{"compound": "gallium(III) nitride (GaN)", "system": "calcium-iron pair (Ca_Ga–Fe_Ga), charge -1, spin 5/2, about Cs symmetry, nucleus: Fe with 4 N at 1.89 to 2.00 Å, part of the defect and with the most spin", "method": "DFT-HSE06", "remark": "transition-metal guests' couplings missed their lab check; the orbital term is left out, and may be large", "isotropic component of the ⁵⁷Fe A tensor [MHz]": -15.2, "anisotropic ⁵⁷Fe hyperfine coupling constant b (A∥ = a + 2b) [MHz]": -0.30}